Simulation summary

compound  symmetry  case  functional  remark  result
wurtzite GaN  P63mc  N on Ga's site, net spin 1 μB at charge +1 and 0 μB at charge 0  HSE06  such barriers missed their lab check, and real ones can be far lower  classical barrier for electron capture at charge state +1 (configuration-coordinate diagram) 0.37 eV; ΔE_b for e⁻ capture (Marcus), initial charge state +1 0.21 eV; activation barrier for capture of a hole at charge 0, Marcus model 0.58 eV
zincblende gallium arsenide  -  As vacancy, net spin 0 μB at charge +1 and 1 μB at charge 0  r2SCAN  one charge is never the lowest (negative U); the carrier changes its orbital on the way; from an extrapolated curve; such barriers missed their lab check, and real ones can be far lower  classical barrier for electron capture at charge state +1 (configuration-coordinate diagram) 0.01 eV
β-Ga2O3  C2/m  C on O's site, on the O site with 3 Ga neighbours at a mean 1.87 Å, net spin 0 μB at charge +2 and 1 μB at charge +1, in a metastable form at charge +2  HSE06  one charge is never the lowest (negative U); a lower electronic state was found; from an extrapolated curve; such barriers missed their lab check, and real ones can be far lower  classical barrier for electron capture at charge state +2 (configuration-coordinate diagram) 0.22 eV
β-silicon nitride  -  Fe in an interstitial position, net spin 4 μB at charge +2 and 3 μB at charge +1  r2SCAN  such barriers missed their lab check, and real ones can be far lower  classical barrier for hole capture at charge state +1 (configuration-coordinate diagram) 0.00 eV; activation barrier for capture of a hole at charge +1, Marcus model 0.00 eV
4H-silicon carbide  -  Pt dopant on a Si site, on the hexagonal site of Si, net spin 3 μB at charge -1 and 2 μB at charge -2  HSE06  from an extrapolated curve; such barriers missed their lab check, and real ones can be far lower  classical barrier for electron capture at charge state -1 (configuration-coordinate diagram) 0.05 eV
monoclinic zirconia  -  H in an interstitial position, net spin 1 μB at charge 0 and 0 μB at charge -1, in a metastable form at charge -1  DD-r2SCAN  one charge is never the lowest (negative U); a lower electronic state was found; such barriers missed their lab check, and real ones can be far lower  classical barrier for electron capture at charge state 0 (configuration-coordinate diagram) 0.03 eV; ΔE_b for e⁻ capture (Marcus), initial charge state 0 0.04 eV
diamond-cubic germanium  Fd-3m  Ge vacancy neighboring H in an interstitial position, net spin 1 μB at charge -2 and 0 μB at charge -3  HISS  the carrier changes its orbital on the way; such barriers missed their lab check, and real ones can be far lower  classical barrier for electron capture at charge state -2 (configuration-coordinate diagram) 0.01 eV; ΔE_b for e⁻ capture (Marcus), initial charge state -2 0.02 eV; activation barrier for capture of a hole at charge -3, Marcus model 0.81 eV
wurtzite aluminum nitride  -  Ge dopant on a N site, net spin 1 μB at charge 0 and 0 μB at charge -1  HISS  from an extrapolated curve; such barriers missed their lab check, and real ones can be far lower  classical barrier for hole capture at charge state -1 (configuration-coordinate diagram) 2.47 eV
silicon-I  -  substitutional As neighboring substitutional C, net spin 1 μB at charge 0 and 0 μB at charge -1  r2SCAN  the pair isn't bound at some charges; from an extrapolated curve; such barriers missed their lab check, and real ones can be far lower  classical barrier for electron capture at charge state 0 (configuration-coordinate diagram) 0.00 eV; classical barrier for hole capture at charge state -1 (configuration-coordinate diagram) 0.82 eV
ordered Hf0.5Zr0.5O2  Pc  Pt dopant on a Hf site, net spin 1 μB at charge -5 and 0 μB at charge -6  r2SCAN  it has rearranged away from the named sites; one charge is never the lowest (negative U); an unsure charge correction; the host also self-traps holes; from an extrapolated curve; such barriers missed their lab check, and real ones can be far lower  classical barrier for hole capture at charge state -6 (configuration-coordinate diagram) 2.37 eV
zincblende Si0.5Ge0.5  F-43m  Ga dopant on a Si site neighboring a Si vacancy, an ordered alloy, net spin 0 μB at charge -1 and 1 μB at charge -2  r2SCAN  the same atoms are lower as another defect; the spin is unsure; the pair isn't bound at some charges; from an extrapolated curve; such barriers missed their lab check, and real ones can be far lower  classical barrier for electron capture at charge state -1 (configuration-coordinate diagram) 0.11 eV
alpha-Al2O3  R-3c  interstitial Au, net spin 1 μB at charge 0 and 0 μB at charge -1  r2SCAN  one charge is never the lowest (negative U); such barriers missed their lab check, and real ones can be far lower  classical barrier for electron capture at charge state 0 (configuration-coordinate diagram) 0.55 eV; ΔE_b for e⁻ capture (Marcus), initial charge state 0 0.19 eV; activation barrier for capture of a hole at charge -1, Marcus model 1.63 eV
monoclinic HfO2  P21/c  interstitial H next to interstitial N, net spin 1 μB at charge +1 and 0 μB at charge 0, in a metastable form at charge +1  r2SCAN  one charge is never the lowest (negative U); the host also self-traps holes; from an extrapolated curve; such barriers missed their lab check, and real ones can be far lower  classical barrier for hole capture at charge state 0 (configuration-coordinate diagram) 0.05 eV; activation barrier for capture of a hole at charge 0, Marcus model 0.08 eV
alpha-quartz silica  -  Bi dopant on a Si site, net spin 0 μB at charge +1 and 1 μB at charge 0  DD-r2SCAN  one vibration describes it poorly; such barriers missed their lab check, and real ones can be far lower  classical barrier for hole capture at charge state 0 (configuration-coordinate diagram) 0.94 eV; activation barrier for capture of a hole at charge 0, Marcus model 0.77 eV
InGaZnO4  P2/m  vacancy of Ga, with its cations ordered, net spin 1 μB at charge -2 and 0 μB at charge -3  r2SCAN  one charge is never the lowest (negative U); the same atoms are lower as another defect; less sure for a partly filled level; such barriers missed their lab check, and real ones can be far lower  classical barrier for electron capture at charge state -2 (configuration-coordinate diagram) 0.08 eV; ΔE_b for e⁻ capture (Marcus), initial charge state -2 0.11 eV; activation barrier for capture of a hole at charge -3, Marcus model 0.21 eV
bixbyite indium oxide  Ia-3  Ga dopant on an In site, on the In site with 6 O neighbours at a mean 2.18 Å, net spin 1 μB at charge +1 and 0 μB at charge 0  DD-r2SCAN  such barriers missed their lab check, and real ones can be far lower  classical barrier for electron capture at charge state +1 (configuration-coordinate diagram) 0.34 eV
hafnium silicate (HfSiO4)  I41/amd  Si vacancy, net spin 1 μB at charge -1 and 2 μB at charge -2, in a metastable form at charge -2  DD-r2SCAN  one charge is never the lowest (negative U); such barriers missed their lab check, and real ones can be far lower  classical barrier for electron capture at charge state -1 (configuration-coordinate diagram) 0.13 eV; ΔE_b for e⁻ capture (Marcus), initial charge state -1 0.08 eV
rutile titanium dioxide  P42/mnm  Ag dopant on a Ti site, net spin 1 μB at charge 0 and 0 μB at charge -1, in a metastable form at charge 0  HSE06  the spin is unsure; depends on the cell's size; the host also self-traps holes; such barriers missed their lab check, and real ones can be far lower  classical barrier for hole capture at charge state -1 (configuration-coordinate diagram) 0.00 eV; activation barrier for capture of a hole at charge -1, Marcus model 0.00 eV
hexagonal lanthanum oxide  P-3m1  Zn dopant on a La site, net spin 3 μB at charge +2 and 2 μB at charge +1  HSE06  the same atoms are lower as another defect; the spin is unsure; the host also self-traps holes; from an extrapolated curve; such barriers missed their lab check, and real ones can be far lower  classical barrier for hole capture at charge state +1 (configuration-coordinate diagram) 0.05 eV; activation barrier for capture of a hole at charge +1, Marcus model 0.06 eV